DFT results

According to PW91, CaMgCo$_{4}$O$_{8}$ (Amm2, no. 38) (remark: doubtful: it includes the strain energy of another functional's geometry) has a mixing enthalpy with respect to Cmcm CaCo$_{2}$O$_{4}$ and Cmcm MgCo$_{2}$O$_{4}$ of 7.088 meV atom⁻¹.